{"compound": "C (carbon)", "space_group": "Fd-3m, no. 227", "system": "V(C)-Al(C) pair, lowest-energy configuration for each charge state", "method": "HSE06", "minimum principal component of the elastic dipole tensor, charge state -1, Fermi level at the valence band maximum (positive for expansion) [eV]": -10.2, "P2 (principal elastic dipole components ordered P1 ≤ P2 ≤ P3, positive = expansive), q = -1, EF = E_VBM [eV]": 26.1, "maximum principal elastic dipole, charge -1, EF − E_VBM = 0 (positive for expansion) [eV]": 26.1}
{"compound": "4H-silicon carbide", "system": "H(i)-C(i) pair, lowest-energy configuration for each charge state", "method": "r2SCAN", "remark": "not checked against measurements", "lowest principal value of the force dipole tensor at defect charge q = 0 (positive when it dilates the crystal) [eV]": 12.7, "second-largest principal component of the elastic dipole tensor for charge state 0 (positive if the defect expands the lattice) [eV]": 14.4, "elastic dipole tensor, max. principal value (q = 0, > 0 for expansion) [eV]": 35.3}
{"compound": "beta-Si3N4", "space_group": "P63/m", "system": "Os on Si's site, in its lowest form at each charge", "method": "r2SCAN", "remark": "the supercell may bias an open shell's anisotropy; not checked against measurements", "minimum principal component of the elastic dipole tensor, charge state +1, Fermi level at the valence band maximum (positive for expansion) [eV]": 5.4, "P2 (principal elastic dipole components ordered P1 ≤ P2 ≤ P3, positive = expansive), q = +1, EF = E_VBM [eV]": 13.8, "maximum principal elastic dipole, charge +1, EF − E_VBM = 0 (positive for expansion) [eV]": 14.8}
{"compound": "α-aluminum oxide", "system": "V(O)-Cl(O) pair, at the energy minimum of the migration path", "method": "r2SCAN", "remark": "a rival form or path lies close; a doubtful electronic state; not checked against measurements", "minimum principal component of the elastic dipole tensor, charge state +1, Fermi level at the valence band maximum (positive for expansion) [eV]": 8.5, "P2 (principal elastic dipole components ordered P1 ≤ P2 ≤ P3, positive = expansive), q = +1, EF = E_VBM [eV]": 12.1, "maximum principal elastic dipole, charge +1, EF − E_VBM = 0 (positive for expansion) [eV]": 26.2}
{"compound": "monoclinic hafnia", "system": "Ta(Hf) center, lowest-energy configuration for each charge state", "method": "HSE06", "remark": "not checked against measurements", "minimum principal component of the elastic dipole tensor, charge state +1, Fermi level at the valence band maximum (positive for expansion) [eV]": -8.1, "P2 (principal elastic dipole components ordered P1 ≤ P2 ≤ P3, positive = expansive), q = +1, EF = E_VBM [eV]": -4.2, "maximum principal elastic dipole, charge +1, EF − E_VBM = 0 (positive for expansion) [eV]": -2.3}
{"compound": "A-lanthana", "system": "Sc(La) center, lowest-energy configuration for each charge state", "method": "r2SCAN", "remark": "the supercell may bias an open shell's anisotropy; not checked against measurements", "minimum principal component of the elastic dipole tensor, charge state +1, Fermi level at the valence band maximum (positive for expansion) [eV]": -6.9, "P2 (principal elastic dipole components ordered P1 ≤ P2 ≤ P3, positive = expansive), q = +1, EF = E_VBM [eV]": -6.5, "maximum principal elastic dipole, charge +1, EF − E_VBM = 0 (positive for expansion) [eV]": -0.5}
{"compound": "GaN (gallium(III) nitride)", "system": "H(i)-O(N) pair, lowest-energy configuration for each charge state", "method": "r2SCAN", "remark": "not checked against measurements", "lowest principal value of the force dipole tensor at defect charge q = 0 (positive when it dilates the crystal) [eV]": 2.5, "second-largest principal component of the elastic dipole tensor for charge state 0 (positive if the defect expands the lattice) [eV]": 5.1, "elastic dipole tensor, max. principal value (q = 0, > 0 for expansion) [eV]": 6.6}
{"compound": "Si (silicon)", "system": "Ni(i)-N(Si) pair, lowest-energy configuration for each charge state", "method": "DD-r2SCAN", "minimum principal component of the elastic dipole tensor, charge state +1, Fermi level at the valence band maximum (positive for expansion) [eV]": -12.8, "P2 (principal elastic dipole components ordered P1 ≤ P2 ≤ P3, positive = expansive), q = +1, EF = E_VBM [eV]": -11.3, "maximum principal elastic dipole, charge +1, EF − E_VBM = 0 (positive for expansion) [eV]": 1.3}
{"compound": "monoclinic zirconium dioxide", "space_group": "P21/c, no. 14", "system": "Se(O) center, lowest-energy configuration for each charge state", "method": "r2SCAN", "remark": "not checked against measurements", "lowest principal value of the force dipole tensor at defect charge q = 0 (positive when it dilates the crystal) [eV]": -2.1, "second-largest principal component of the elastic dipole tensor for charge state 0 (positive if the defect expands the lattice) [eV]": 9.8, "elastic dipole tensor, max. principal value (q = 0, > 0 for expansion) [eV]": 27.2}
{"compound": "InGaZnO4 (IGZO)", "space_group": "P2/m, no. 10", "system": "Fe(Ga) center, cation-ordered supercell, global-minimum configuration found per charge state", "method": "HSE06", "remark": "the supercell may bias an open shell's anisotropy; not checked against measurements", "minimum principal component of the elastic dipole tensor, charge state +1, Fermi level at the valence band maximum (positive for expansion) [eV]": -0.5, "P2 (principal elastic dipole components ordered P1 ≤ P2 ≤ P3, positive = expansive), q = +1, EF = E_VBM [eV]": 0.7, "maximum principal elastic dipole, charge +1, EF − E_VBM = 0 (positive for expansion) [eV]": 1.6}
{"compound": "AlN (aluminum nitride)", "system": "H(i)-Zr(Al) pair, lowest-energy configuration for each charge state", "method": "DD-r2SCAN", "remark": "not checked against measurements", "lowest principal value of the force dipole tensor at defect charge q = 0 (positive when it dilates the crystal) [eV]": 14.0, "second-largest principal component of the elastic dipole tensor for charge state 0 (positive if the defect expands the lattice) [eV]": 14.7, "elastic dipole tensor, max. principal value (q = 0, > 0 for expansion) [eV]": 19.0}
{"compound": "β-gallium(III) oxide", "space_group": "C2/m, no. 12", "system": "P(i) center, at the energy minimum of the migration path", "method": "r2SCAN", "remark": "not checked against measurements", "minimum principal component of the elastic dipole tensor, charge state +3, Fermi level at the valence band maximum (positive for expansion) [eV]": 19.4, "P2 (principal elastic dipole components ordered P1 ≤ P2 ≤ P3, positive = expansive), q = +3, EF = E_VBM [eV]": 22.0, "maximum principal elastic dipole, charge +3, EF − E_VBM = 0 (positive for expansion) [eV]": 36.9}